[r2SCAN with spin–orbit coupling] ScFe₄B₂ [Cmmm, No. 65]: orbital moments (spins along b, Sc) = 0.000 μB, orbital moments (spins along b, B) = -0.001 μB, orbital moments (spins along a, Sc) = -0.008 μB, orbital moments (spins along a, B) = -0.002 μB
[r2SCAN shifted to the HSE06 gap] GdReH₉ [P6₃/mmc, No. 194]: refractive index at 589 nm = 1.84
[r2SCAN] TiCuAl [Cmcm, No. 63]: Curie Weiss temperature = 34 K
[r2SCAN+rVV10 shifted to the HSE06 gap] Li₂Cu₂PaTe₄ [C2/m, No. 12]: calculated onset above band gap = 0.10 eV, onset of direct absorption at 10 per μm = 1.80 eV, efficiency of an ideal solar cell 0.5 μm thick by direct absorption = 8.2 %
[r2SCAN with spin–orbit coupling] orthorhombic silicon diphosphide [Pbam, No. 55]: undoped carriers of each sign (600 K) = 1.7e+14 per cm³
[r2SCAN] MnNiRhPt [Pmmm, No. 47]: field gradient Vzz (Pt) = 5.90 ×10²¹ V/m², field gradient's asymmetry (Pt) = 0.35
[r2SCAN] RbEuTiO4 [P4/nmm]: magnetisation = 0.70 T
[r2SCAN+rVV10] Hg₃Nb₂(SO₄)F₁₀ [Fdd2, No. 43]: field gradient's asymmetry (S) = 0.13
[r2SCAN] ZrFe₄P₂ [P4₂/mnm, No. 136]: lowest plasmon = 20.18 eV, width of hyperbolic range = 0.00 eV
[r2SCAN+rVV10] glassy Se₀.₇₂Te₀.₁₅As₀.₁₃: formation energy = 0.044 eV/atom
[r2SCAN] Ag2IrF7 [C2/c]: field gradient Vzz (Ir) = -52.3 ×10²¹ V/m², field gradient's asymmetry (Ir) = 0.18, quadrupole coupling size (Ir) = 1031 MHz, highest NQR line (Ir) = 518 MHz
[r2SCAN] ordered K₀.₅Na₀.₅O₂ [P2/c, No. 13]: distance to the next valence band of its spin = 0.00 eV